Simulation summary

| Crystal | Space group | Method | Néel point calculated by the linear-response method [K] |
|---|---|---|---|
| Sr2CuO2I2 | I4/mmm | r2SCAN linear response, Monte Carlo | 185 |
| Sr2NbHO3 | Immm, No. 71 | r2SCAN linear response, Monte Carlo | 351 |
| NiCN2 | Pnnm, No. 58 | r2SCAN linear response, Monte Carlo | 165 |
| Fe2Se5 | Cmm2 | r2SCAN linear response, Monte Carlo | 462 |